DFT results

When a silicon-on-carbon antisite defect next to vanadium at the silicon position in 4H-silicon carbide (4H polytype, charge +3, on the C site with 4 Si at 1.88 to 1.90 Å) is calculated with r²SCAN (remark: such values missed their lab check; the frozen core may make Si's shifts 10 to 20% too large), the silicon 2p initial-state chemical shift in binding energy, referenced to the perfect lattice and averaged over the 2 atoms in the lower-valued of 2 distinct sets lying 2.0 Å from the centre of the defect is 1.15 eV, the Si 2p BE(defective) − BE(pristine), initial state only, single atom, higher-valued of 2 kinds of site at 2.0 Å from the defect centre is 1.34 eV, the ΔE_B(Si 2p) w.r.t. perfect bulk (initial-state approx., 1 atom, 2.8 Å from defect center) is 1.79 eV, the initial-state chemical shift of the Si 2p binding energy with respect to the defect-free host, averaged over 2 atoms located 3.0 Å from the center of the defect is 1.61 eV and the ΔE_B(Si 2p) w.r.t. perfect bulk (initial-state approx., 1 atom, 3.1 Å from defect center) is 1.51 eV.